Computed values

When As-site Ge in EuAuAs (P6$_{3}$/mmc) (1 in 8) is calculated with r²SCAN, the density of states within about 0.4 eV of the Fermi energy is 2.418 states/eV per atom, the spin polarization near E$_{F}$ is 97.09 %, the total spin moment per cell is 55.21 μ_B and the max. atomic spin moment m$_{s}$ is 6.880 μ_B. When the (100) surface of Co2N (Pnnm) (6.3 Å film) is calculated with r²SCAN (remark: doubtful: it includes the strain energy of another functional's geometry), the surface energy σ is 2.21 J/m². We ran HSE on the (100) surface of CuMoO4-III (P-1) (4.6 Å film) (remark: not the ground state) and found that its magnetic moment per atom is 0.17 μB per atom. We ran r²SCAN on the (110) Co$_{2}$ZnSi surface (P4/mmm) (15.2 Å film) and found that its surface energy σ is 2.07 J/m². We ran r²SCAN+SOC on the (110) NbW$_{2}$Mo$_{4}$ surface (Fmmm) (3.9 Å film) (remark: doubtful: it includes the strain energy of another functional's geometry) and found that its surface energy σ is 3.22 J/m². When Cd-site Cu (site 1 of 3) in MgCd$_{3}$Hg$_{3}$S$_{7}$ (P1) (1 in 6) is calculated with DFT-LDA (remark: doubtful), the total spin moment per cell is 0.497 μ_B and the max. atomic spin moment m$_{s}$ is 0.135 μ_B. We ran r²SCAN+D3(BJ)-ATM on Te-site I (site 3 of 6) in a sheet of SnSb$_{3}$Te$_{6}$ (1 in 12) (remark: doubtful) and found that its electron work function is 4.97 eV. When Ni$_{2}$ZnSn$_{2}$Pb$_{2}$ (Cm) is calculated with r²SCAN+rVV10, the volume is 20.4 Å^3/atom. When Ag$_{2}$Si$_{4}$BiAs$_{5}$ (P1) is calculated with PET-OMAD-S (machine-learned potential), the K$_{0}$ is 61 GPa. We ran GGA-PBEsol on Ag substituting for Ru (site 1 of 3) in Ru2Ge3 (P-4c2) (12.5% Ag) and found that its calculated HOMO-LUMO gap is 0.000 eV. When the (110) MgAgSn surface (F$\bar{4}$3m) (13.7 Å film) is calculated with MS-B86bl (remark: doubtful: it includes the strain energy of another functional's geometry), the surface energy σ is 0.81 J/m². When a neutral N vacancy (site 1 of 3) in Ta$_{4}$Nb$_{4}$CN$_{3}$ (P3m1) (48-atom cell) is calculated with BEEF-vdW, the density of states within about 0.4 eV of the Fermi energy is 0.487 states/eV per atom.